formula; case; theory; remark; result
clean TiN (100) facet; "Mo(CO)6 adsorbed on a full inhibitor layer of bis(dimethylamino)dimethylsilane (bound by SiMe2(NMe2)2 → SiC4H12N* + C2H6N*; 1.1 per nm²), less one molecule per cell,, 1.78 nm² supercell"; r2SCAN+rVV10; its electronic state is in doubt; "shortest distance from the molecule's O to the surface's Ti 2.12 Å; shortest distance from the molecule's C to the surface's Ti 2.11 Å; height of the precursor's Mo above the undisturbed layer's top heavy atom 0.6 Å; net Bader charge of the adsorbed molecule -1.41 e"
bare C54-TiSi2(001); "H2O adsorbed on a full inhibitor layer of 3-hexyne (bound by hexyne → C6H9* + H*; 2.6 per nm²), 1.57 nm² cell"; r2SCAN+rVV10; the slab has a lower form; "shortest distance from the molecule's O to the surface's Ti 2.24 Å; net Bader charge of the adsorbed molecule -0.02 e"